First-principles data

[r²SCAN+D3(BJ)] Ga3B5N7As in R3m, Be incorporated on the B sublattice (site 3 of 5), 20% Be-doped: DOS within ~0.4 eV of EF = 0.145 states/eV per atom
[PBEsol] Sc8AgGa2 in C2/m, neutral Sc vacancy (13-fold site), 33 atoms/cell (remark: doubtful: a label or description may not fit the structure that was computed): DOS within ~0.4 eV of EF = 1.272 states/eV per atom